Calculated properties

clean AlAs(001)-c(4×4)β, reaction PH2C(CH3)3(g) → PHC(CH3)3* + H* (dissociative adsorption) at the two atoms of one dimer (bare As and bare As), the dimer is the middle one of its block, 1.28 nm² cell / r²SCAN+rVV10 / zero-point vibrational energy (ZPVE) correction to the barrier from the adsorbed state -0.10 eV / zero-point correction to ETS − E(separated reactants) -0.10 eV / ZPE contribution to the adsorption energy of the intact reactant 0.01 eV
Ga-Zn-O in the amorphous phase (Ga:Zn at. ratio 5:1), O atom (bonded to 3 Ga at 1.84 to 2.05 Å), sample 8, generated by quenching, no defect introduced / LAK on r²SCAN geometries (remark: such values missed their lab check; a learned potential made the glass) / ¹⁷O C_Q 4.76 MHz
aqueous [Pb(C2H7O7P2)(H2O)4]⁺, pentagonal pyramidal, singlet, ligand bound by 2 phosphoryl O, protonated at alcohol O and phosphoryl O ×3; ligand, in any protonation state: 1-hydroxyethane-1,1-diphosphonate / B3LYP-D4/C-PCM with 12 explicit outer waters / mean coordination bond length ⟨Pb–O(phosphoryl)⟩ 2.557 Å / mean Pb–O(water) bond distance 2.692 Å / no. of H-bonds donated to outer H₂O 10 / hydrogen-bond number NHB (donor: outer waters, acceptor: solute) 9
loss of one H atom from adsorbed CH3CH(CH3)OH to the Ir(111) surface, leaving CH3CH(CH2)OH* and H*, at a CH2CHCH2 precoverage of 2.9 per nm², surface cell area 1.03 nm² / rev-vdW-DF2 (remark: this method missed its lab check on clean surfaces' barriers; the layer rearranges into a higher form than its reference, and a lower one may exist; any barrier to entering the layer is left out) / energy of the activated complex relative to the reactant in the gas phase 0.27 eV
amorphous InGaZnO_x (In/Ga/Zn molar ratio 1/3/2), nearest metal to an H on metal at an O vacancy holding one H (charge +1) / LAK ΔSCF on r²SCAN geometries (remark: not checked against measurements; a learned potential made the glass) / intersite spread in the chemical shift of the Zn 2p photoelectron binding energy (1σ, restricted to the 4 sites where that atom is Zn) 0.16 eV
tetragonal HfO4Si in I4_1/amd, No. 141, substitutional copper on the hafnium site (Cu_Hf), total magnetization (μB): 4 for q = +1, 3 for q = 0 / HISS (remark: the same atoms are lower as another defect; the spin is unsure; this method missed its lab check) / trap level Et − Ev (+/0) 1.14 eV / trap depth Ec − Et (+/0) 7.07 eV
bixbyite In2O3, complex formed by substitutional fluorine on the oxygen site and substitutional zinc on the indium site (F_O–Zn_In), charge +1, spin 1/2, on the In site with 6 O at a mean 2.19 Å, about C1 symmetry, nucleus: In with 6 O at 2.12 to 2.26 Å, 3.86 Å from the atom with the most spin / DD-PBE0 on HSE06 geometries / NQCC of ¹¹⁵In 157 MHz / net spin within the atom's Voronoi cell -0.004 electrons
surface reaction CH3N(ads) → CH2N(ads) + H(ads) on ScSi(010) with mixed Sc/Si termination (c < a < b) / RPBE//rev-vdW-DF2 (remark: not checked against measurements) / ΔE_rxn (species adsorbed separately) -0.14 eV
Al(CH3CH(CH2)CH3)2(CH2CHCH2)* ⟶ Al(CH3CH(CH2)CH3)2* + CH2CHCH2* at the Al-terminated NiAl(100) surface / rev-vdW-DF2 / dTS(Al-C), breaking bond 2.94 Å / magnitude of the imaginary frequency at the transition state in the rigid-slab approximation 39 cm^-1 / q_Bader(ads) at the TS -2.04 e / zero-point vibrational energy correction to the forward reaction barrier 0.03 eV
LiF(100), ligand transfer F* + Hacac → acac* + HF, which hands acac to a top Li atom (originally bonded to 5 F), 1.18 nm² surface cell / r²SCAN+rVV10 (remark: this method missed its lab check on barriers; a higher saddle may lie on the way; a lower path may exist; includes a rearrangement after desorption; the barrier may be largely the molecule's release from another site; the saddle may be that of another motion) / maximum energy climb along the path through desorption, from any state to a later one 2.14 eV
zinc blende SeZn in F-43m, No. 216, zinc vacancy defect (Vac_Zn), total magnetization (μB): 1 for q = -1, 0 for q = -2 / DD-r²SCAN / trap level Et − Ev (−/2−) 0.81 eV / trap depth Ec − Et (−/2−) 2.00 eV
monoclinic HfO2 in P21/c, In on Hf's site next to interstitial Li, charge -1, spin 1/2, about C1 symmetry, nucleus: Hf with 7 O at 2.08 to 2.24 Å, 3.23 Å from the atom with the most spin / HSE (remark: hardly checked against measurements for such a metal; this charge is never the stable one; the orbital term is left out, and may be large; the isotropic part lacks core polarization) / A_iso(¹⁷⁷Hf) -19.0 MHz / ¹⁷⁷Hf dipolar HFC A_dip (A∥ = A_iso + 2A_dip) 5.26 MHz
amorphous InGaZnO_x (In/Ga/Zn molar ratio 2/1/2), Ga atom (bonded to 4 O; 3.75 Å from the defect) at an O vacancy holding one H (charge -1; as H on metal; the missing O was bonded to 1 In, 1 Ga and 1 Zn; nearest metals Ga at 1.5 Å, Zn at 1.9 Å, In at 2.0 Å, Zn at 3.4 Å and Zn at 3.7 Å) / r²SCAN (remark: such values missed their lab check; a learned potential made the glass; it may ionize in a larger cell; metals trap two of the electrons, and in HSE06 such forms are almost never as stable as charge +1) / C_Q(⁷¹Ga) -20.1 MHz / EFG asymmetry parameter η 0.05
cubic AlP in F-43m, No. 216, stretched along [100], otherwise unconstrained / r²SCAN (remark: past the first instability in r2SCAN) / strain energy at 32.5% tensile strain 697.8 meV per atom / strain energy at 35% tensile strain 796.5 meV per atom / strain energy at 37.5% tensile strain 895.1 meV per atom / strain energy at 40% tensile strain 990.8 meV per atom
hexagonal GaN, complex formed by substitutional beryllium on the gallium site and substitutional fluorine on the nitrogen site (Be_Ga–F_N), charge +1, Cs symmetry, local vibrational mode: the 5th highest of 5, in a phonon gap / r²SCAN (remark: its lab check passed, but had no case like this) / harmonic wavenumber ν̃ 457 cm^-1 / harmonic vibrational frequency with one ¹⁴N atom 1.71 Å from the defect's Be replaced by ¹⁵N 452 cm^-1
mono-F-terminated Ge(111), one F per top-layer Ge, etch step (*Ge)2GeF2 + Cl(g) → (*Ge)GeClF2 + *Ge• (Cl• breaking the Ge-Ge back bond; once the site has reacted with 1 F2), 1.25 nm² surface cell / r²SCAN+rVV10 (remark: an adsorbed atom starts beneath the surface; the path was followed in a higher electronic state; without the halogen atom's spin-orbit coupling) / ΔE_ZPE for the reaction, from isolated reactants to product 0.02 eV
NO on the bare Cu2O(111) surface, adsorbed as the whole molecule, 0.81 per square nanometre / r²SCAN+rVV10 (remark: distant slab atoms move, so it may depend on the cell's size; the surface is metastable, as it has a lower form) / adsorption-induced deformation energy of the surface 0.20 eV / adsorbate distortion energy 0.02 eV / E_int between the deformed adsorbate and surface -1.51 eV / non-local van der Waals contribution to the adsorption energy -0.12 eV / ΔZPVE upon adsorption 0.04 eV / maximum harmonic frequency of the adsorbate 1748 cm^-1
bilayer of α-In2Se3-type In2S3 (fourfold side down) on α-In2Se3-type In2S3 (fourfold side up) in AcBbA AbBcA stacking, biaxially strained by +2%, stacking written from the bottom layer up, anion sites capitalized / optB86b-vdW (remark: not checked against measurements; a layer's own planes slip at some shifts, so it may keep its form only by symmetry) / total energy with respect to the AcBbA BcCaB configuration 104.15 meV per unit cell / d_int (distance between the layers' facing atomic planes) 3.726 Å
amorphous InGaZnO_x (In/Ga/Zn molar ratio 2/1/3), In atom (bonded to 5 O; 2.51 Å from the defect) (the higher in shift of 2 such) at interstitial H (charge -1; as H on metal; nearest metals In at 1.9 Å, In at 2.5 Å, In at 2.5 Å, Zn at 2.5 Å and Ga at 2.7 Å) / r²SCAN (remark: not checked against measurements; a learned potential made the glass; usually not the lowest form at this charge; without the cell's charged background, about 0.2 eV higher per unit of positive charge; with the core hole its sign may differ) / initial-state In 1s core-level binding energy shift relative to the In average in the defect-free film 0.05 eV / initial-state indium 1s core-electron binding energy minus that of the same atom without the defect -0.06 eV
SiGe:Mn (F-43m, N_Mn = 7.3×10²⁰ cm⁻³, 3.12% of Ge sites), non-SOC calculation, ordered alloy host at its undoped r2SCAN lattice constants, periodic neutral impurity array / HSE06 on r²SCAN geometries (remark: not checked against measurements; one dopant per cell can't show mixed charge states) / free-carrier-to-dopant ratio n_free/N_dop (carriers in host bands) 0.00
clean (010)-oriented β-Ga2O3 slab, reaction GaCl3(N2H4)* + N2H4(g) → GaCl3(N2H4)2* at a top Ga atom (originally bonded to 3 O), 1.37 nm² surface cell / RPBE//r²SCAN+rVV10 (remark: not checked against measurements; a state may be metastable; the surface is metastable, as it has a lower form) / reaction energy ΔE for taking up the ligand 0.07 eV
GaAs(100)-(2×2), ending in As-S pairs, recoil ejection of Ga from the surface, Ga kicked along the outward surface normal, bonded by 3 Ga-As and 1 Ga-S bonds, 1.50 Å beneath the topmost atom, 1.28 nm² supercell, T = 0 K / r²SCAN (remark: not checked against measurements) / single-point removal energy of neutral Ga with no geometry optimization 6.49 eV
three-step thermal ALD of WSi2 with WOF4, SiH4 and H2 pulses, in that order, on Si-terminated tetragonal WSi2(112), doses: 10 Pa for 2 s then 100 Pa for 10 s then 100 Pa for 10 s, with 5 s purges / a mean-field microkinetic model on r²SCAN+rVV10//rev-vdW-DF2 (worse than guessing on published processes) (remark: this model missed its lab check; some by-products' volatility is assumed; saturation is unsure, as dense layers rebuild the surface; no growth of WSi2, with solid SiO2 favoured; that may be false, as this functional puts deposition too far uphill) / net Si GPC at 300 °C 0.00 atoms/nm² / net W GPC at 300 °C 0.00 atoms/nm²
β-phase Si3N4(0001) functionalized with 6.0 OH nm⁻² and 6.0 NH nm⁻², one impact of a neutral 25 eV Ar atom, incidence angle 0° from the normal, closest approach of the incident line 1.51 Å to H 1.1 Å up and 0.44 Å to H 0.5 Å up from the top, substrate temperature 0 K, depths taken below the uppermost host atom, with negative values above it / r²SCAN molecular dynamics (remark: one trajectory, not a mean) / projectile kinetic energy Ek at time 1.2 fs 25.03 eV / projectile kinetic energy Ek at time 7.1 fs 24.92 eV / projectile kinetic energy Ek at time 13 fs 23.95 eV / projectile kinetic energy Ek at time 19 fs 19.30 eV / projectile kinetic energy Ek at time 24.9 fs 10.76 eV / projectile kinetic energy Ek at time 26.6 fs 8.64 eV